Simulation summary

thermal AB-cycle ALD of CoSi2 (A = Co2(CO)8, B = SiH2I2) on Si-terminated CoSi2(111), doses: 10 Pa for 2 s then 100 Pa for 10 s, with 5 s purges by a mean-field microkinetic model on r²SCAN+rVV10//rev-vdW-DF2 (worse than guessing on published processes) (remark: this model missed its lab check; growth from the precursor alone may be false; the model has no sink for the precursor's carbon, so any that stays limits growth; no growth of CoSi2, with solid SiC favoured; that may be false, as this functional puts deposition too far uphill) => net GPC (Co, 100 °C) 0.00 atoms/nm², net GPC (Si, 100 °C) 0.00 atoms/nm², net GPC (Co, 200 °C) 0.00 atoms/nm², net GPC (Si, 200 °C) 0.00 atoms/nm²
thermal ALD of CoSi on Co/Si-terminated CoSi(100) using Co(CO)3(NO) and then SiH3CH3, doses: 10 Pa for 2 s then 100 Pa for 10 s, with 5 s purges by a mean-field microkinetic model on optB88-vdW//rev-vdW-DF2 (worse than guessing on published processes) (remark: this model missed its lab check; growth from the precursor alone may be false; the model has no sink for the precursor's carbon, so any that stays limits growth; saturation is unsure, as dense layers rebuild the surface; self-limited growth, off the film's composition, with solid Si3N4 favoured; the precursor alone deposits more if its residues can form a compound; the cycles swing, perhaps falsely, and their mean is taken) => net GPC (Co, 200 °C) 1.1 atoms/nm², net GPC (Si, 200 °C) 2.2 atoms/nm²